## BaThI6 [Cc, #9]
r2SCAN+rVV10 results
ΔEf: -1.6 eV per atom

## Sr2PtAuN [P4/mmm, #123]
r²SCAN results
interband ε2 at 3 eV: 6.0
interband ε2 at 5 eV: 4.1

## Sc3CoGa2 [Pnma]
r²SCAN results
Sc 3d electron count per atom (filled states): 1.8
Sc 3d-band center vs. EF (occupied states): -1.53 eV
Co 3d electron count per atom (filled states): 7.9
Co 3d-band center vs. EF (occupied states): -1.87 eV
Ga 4s electron count per atom (filled states): 1.3
Ga 4s-band center vs. EF (occupied states): -6.49 eV

## Y4PtSe3 [I4/mmm]
r²SCAN results
density of states at the Fermi level with spin-orbit coupling: 0.74 per eV per atom

## SrCaMnO4 [I4mm, #107]
r2SCAN+U shifted to the HSE06 gap results
index of refraction at 589 nm for light polarized perpendicular to the c-axis: 2.35
index of refraction along c at a wavelength of 589 nm: 2.32

## Ba3LaYS6 [R-3c, #167]
r2SCAN+rVV10 shifted to the HSE06 gap results
index of refraction at 589 nm for light polarized perpendicular to the c-axis: 2.37
index of refraction along c at a wavelength of 589 nm: 2.49

## CoTaSe2 [P21/c]
r2SCAN+rVV10 results
Bader volume averaged over Co sites: 11.5 Å³
Bader volume averaged over Ta sites: 13.6 Å³
Bader volume averaged over Se sites: 26.3 Å³

## RhV2Se4 [C2/m, #12]
r²SCAN results
remark: metallic, and in good metals electrons carry most of the heat
K/G: 1.70
speed of longitudinal sound waves: 4.63 km s⁻¹
shear sound velocity: 2.65 km s⁻¹
Debye-averaged speed of sound: 2.95 km s⁻¹
TD: 331 K
minimum lattice thermal conductivity: 0.78 W/mK

## Hf4GeAs [P4/mcc, #124]
r²SCAN results
As 4s electron count per atom (filled states): 1.5
As 4s-band center vs. EF (occupied states): -12.51 eV
As 4p electron count per atom (filled states): 3.6
As 4p-band center vs. EF (occupied states): -4.82 eV

## Y2InPb3 [Cmmm, #65]
r²SCAN results
g(EF): 0.45 per eV per atom

## RbBeTiTe3 [P21/m]
r2SCAN+rVV10 results
magnetic moment on the titanium atom: 0.91 Bohr magnetons

## Cs3VO(CO3)(O2)2 [Cm, #8]
r²SCAN results
elastic tensor component C11: 34.8 GPa
elastic tensor component C12: 16.9 GPa
elastic tensor component C13: 17.6 GPa
elastic tensor component C22: 38.3 GPa
elastic tensor component C23: 25.1 GPa
elastic tensor component C33: 42.9 GPa